r2SCAN+U predicts that Li4FeP6O18 (P1) has a site moments (Fe) of 3.41 μB.